First-principles data

| Formula | Theory | Remark | log10 of the forward rate constant in s⁻¹ at 200 °C | log10 of the forward rate constant in s⁻¹ at 300 °C | log10 of the forward rate constant in s⁻¹ at 400 °C | log₁₀(k_−1/s⁻¹), reverse step, per site with θ = 1 for each reacting adsorbate, T = 300 °C | log10 of the reactive sticking coefficient at 300 °C |
|---|---|---|---|---|---|---|---|
| the reaction BH2F* → BH2* + F* on Rh(100) | harmonic transition-state theory on optB88-vdW//rev-vdW-DF2 | the same calculation in rev-vdW-DF2 missed its lab check on barriers; the path may rise further; only an estimate, as no saddle converged; further bonds break past the saddle | 12.3 | 12.2 | 12.2 | 4.3 | -0.4 |